DFT results

At the r²SCAN+rVV10 level, (cyclopentadienyl)tris(dimethylamido)hafnium adsorbed on a full inhibitor layer of trimethylamine (bound by NMe3 → C3H8N* + ½ H2; 3.2 per nm²) on bare Ru(0001) (1.57 nm² cell) shows a shortest distance from the molecule's H to an inhibitor's H of 2.09 Å, a height of the precursor's Hf above the undisturbed layer's top heavy atom of 3.4 Å and a net Bader charge of the adsorbed molecule of -0.02 e.

According to r²SCAN+rVV10, bis(cyclopentadienyl)dimethylhafnium adsorbed on a full inhibitor layer of butylphosphonic acid (bound by BuPO3H2 → PC4H10O3* + ½ H2; 5.4 per nm²) on W(110) (clean surface) (1.48 nm² cell) has a shortest distance from the molecule's H to an inhibitor's H of 2.22 Å, a height of the precursor's Hf above the undisturbed layer's top heavy atom of 3.1 Å and a net Bader charge of the adsorbed molecule of 0.00 e.